DFT results

compound  system  method  remark  result
Al(CH3CH(CH2)CH3)(acac) adsorbed on Al-terminated RuAl(100)  acac: acetylacetonate  r2SCAN+rVV10//rev-vdW-DF2  the same calculation in rev-vdW-DF2 missed its lab check  E_f (vs. Al(s), CH4(g), H2O(g), H2(g)) 4.58 eV
SiH4 adsorbate on the clean (111) surface of gold  molecularly adsorbed at 0.86 per nm²  r2SCAN+rVV10  the real surface's reconstruction is left out  shortest nonbonded H···Au distance between adsorbate H and surface Au 2.70 angstrom; largest change in Si–H bond distance upon adsorption 0.008 angstrom